compound & space group & theory & result \\
\hline
zinc aluminum telluride (101) & I4̄ & r2SCAN & surface formation energy 0.46 J/m2 \\
In2 O4 Pb1 & Pnma & r2SCAN+rVV10 & volumetric mass density 8.84 g/cm3; cohesive energy of the solid 4.52 eV/atom \\
O6 Pd2 Ti1 & Pnnm & r2SCAN+U & theoretical band gap Eg 0.33 eV \\
Fe2 H1 Ni1 & P3̄m1 & r2SCAN & magnetic moment 1.54 μ_B/atom \\